Q: What does GGA-PBEsol give for Ga₃Ir₄Zn (space group #166)?
A: The E_form is -0.40 eV per atom.